First-principles data

Formula; Symmetry; Case; Functional; Remark; Formation energy [eV]
Zr6Al2P; P31m; neutral Al-on-P antisite, 54-atom cell, from the pure elements; r²SCAN+SOC; doubtful: it includes the strain energy of another functional's geometry; 3.44